DFT results

Q: What does HSE06 give for Pb₃SSe₂ (P-1, triclinic)?
A: The calculated largest energy gap near the Fermi level is 0.826 eV and the calculated highest occupied to lowest unoccupied eigenvalue gap is 0.826 eV.

Q: What does mBEEF give for Al₃Ge₂La₃Rh (P-62m, hexagonal)?
A: The near-Fermi-level density of states (DOS, window half-width ≈ 0.2 eV) is 0.336 states/eV per atom.

Task: estimate the PBEsol result for HfN₂Ti₂ (010) (Immm, orthorhombic) (6.1 Å film).
Answer: vacuum work function 3.05 eV

Task: estimate the r²SCAN result for the point defect Hᵢ⁰ in Mn₄TiW (F-43m, cubic) (24-atom cell).
Answer: maximum displacement of a host atom from its unrelaxed position 0.095 Å

Q: What does PBEsol give for CaO₇Sr₂V₂ (Amm2, orthorhombic)?
A: The E_form is -2.86 eV/atom.

Task: estimate the r²SCAN result for Al₅Co₄Nb (110) (P4/mmm, tetragonal) (6.0 Å film).
Answer: mean nearest-neighbour (NN) spacing 2.450 Å, distance between the top and bottom atomic planes of the slab 4.154 Å and shortest interatomic distance 2.377 Å

Q: What does r²SCAN+D3(BJ) give for GeHfO₃ (11-20) (R3m, rhombohedral) (5.8 Å film)?
A: The electron affinity χ is 2.66 eV.

Q: What does PBEsol give for the point defect Pd_{Cu} in Cu₂V₃ (I4/mmm, tetragonal) (1 in 10)?
A: The near-Fermi-level density of states (DOS, window half-width ≈ 0.4 eV) is 0.789 states/eV per atom.

Q: What does HSE06 give for the point defect V_{Zn}⁰ (site 2 of 2) in O₆SbScZn₂ (R3, rhombohedral) (40-atom cell)?
A: The calculated largest energy gap near the Fermi level is 3.860 eV, the calculated highest occupied to lowest unoccupied eigenvalue gap is 0.185 eV, the total spin moment per cell is 2 Bohr magnetons and the largest single-site spin moment (m_max) is 0.264 Bohr magnetons.

Q: What does optB88-vdW give for the point defect V_{La}⁰ in As₄La₂MgPd₃ (P-4m2, tetragonal) (40-atom cell, from the pure elements) (remark: doubtful: it includes the strain energy of another functional's geometry)?
A: The defect formation enthalpy ΔH_f is 3.44 eV.

Task: estimate the r²SCAN result for Ba₂FInO₃ (100) (P4/nmm, tetragonal) (10.4 Å film).
Answer: surface energy γ 0.80 J/m²

Q: What does r²SCAN give for the point defect Ti_{V} in MgO₃V (Cmcm, orthorhombic) (1 in 6)?
A: The substitution energy is -1.76 eV.